{"compound": "amorphous Si3N4, surface groups: 4.3 NH2/nm² + 4.3 NH/nm²", "system": "reaction Mo(CO)6 → MoC6O6(NH2)* (in which the surface's Si-N bond parts, with what it took from the surface in brackets) at a full inhibitor layer of benzenethiol (bound by PhSH + NH2* → C6H5S* + NH3; 3.4 per nm²), less one molecule per cell,, 1.16 nm² cell", "method": "r²SCAN+rVV10", "remark": "one patch of a glass that a learned potential made; the slab has a lower form", "reacting O-Si distance at the transition state [Å]": 2.16, "reacting C-N distance at the transition state [Å]": 1.45, "reacting Si-N distance at the transition state [Å]": 1.98}